compound & space group & system & theory & remark & result \\
\hline
PbZnSeTe & - & sheet, two layers, turned 180°, Se over Zn & v2-sregTM & doubtful & E_vac − E_CBM 4.30 eV \\
CsKRbAu3As2 & R3m & 1 + 1 superlattice & PET-OMAD-S+D3(BJ) (machine-learned potential) & - & volume 26.5 Å3/atom \\